First-principles data

crystal	symmetry	case	theory	remark	theoretical band gap [eV]
ZrIr2Zn	P4/mmm	-1.5% biaxial strain in the (110) plane	DFT (LDA)	-	0.0
In5GaAs3PSb2	P1	-2.4% biaxial strain in the (010) plane	DFT-r2SCAN	doubtful: the gap is so narrow that the bands may be crossed or inverted	0.1